Calculated properties

HSE06 + spin-orbit coupling predicts that free holes in Ba<sub>2</sub>Y<sub>2</sub>O<sub>5</sub> (space group #12) has a thermopower S with 1e+18 carriers/cm³ at 900 K of 753 uV/K, a thermopower S with 1e+19 carriers/cm³ at 900 K of 555 uV/K, a thermopower S with 1e+20 carriers/cm³ at 900 K of 358 uV/K and a thermopower S with 1e+21 carriers/cm³ at 900 K of 170 uV/K. r2SCAN + spin-orbit coupling gives electrons in Ba2CaGa2As4 (space group C2/m) (remark: The undoped crystal's own electrons and holes change the coefficient by 10 μV/K or more up to 10¹⁸ per cm³ at 300 K, up to 10¹⁹ at 600 K and up to 10²⁰ at 900 K, and the second set's often at heavier doping and lower temperature too. Those values hang on the gap, and on giving electrons and holes the same relaxation time. r2SCAN usually makes a gap too narrow. HSE06 gives these bands a gap of 0.52 eV) a thermopower S with 1e+18 carriers/cm³ at 900 K of -89 uV/K, a thermopower S with 1e+19 carriers/cm³ at 900 K of -109 uV/K, a thermopower S with 1e+20 carriers/cm³ at 900 K of -174 uV/K and a thermopower S with 1e+21 carriers/cm³ at 900 K of -38 uV/K. HSE06 + spin-orbit coupling gives free carriers (electrons) in dicadmium stannate (space group #55) a thermopower S with 1e+18 carriers/cm³ at 900 K of -434 uV/K, a thermopower S with 1e+19 carriers/cm³ at 900 K of -242 uV/K and a thermopower S with 1e+20 carriers/cm³ at 900 K of -87 uV/K. r2SCAN + spin-orbit coupling gives free carriers (electrons) in CaIrIn<sub>4</sub> (space group #51) (remark: The undoped crystal's own electrons and holes change the coefficient by 10 μV/K or more up to 10²¹ per cm³ at 300 K, up to 10²¹ at 600 K and up to 10²¹ at 900 K, and the second set's often at heavier doping and lower temperature too. Those values, of which some even have their sign reversed, hang on the overlap, and on giving electrons and holes the same relaxation time. HSE06 gives these bands no gap) a thermopower S with 1e+18 carriers/cm³ at 900 K of 3 uV/K, a thermopower S with 1e+19 carriers/cm³ at 900 K of 3 uV/K, a thermopower S with 1e+20 carriers/cm³ at 900 K of 3 uV/K and a thermopower S with 1e+21 carriers/cm³ at 900 K of 7 uV/K.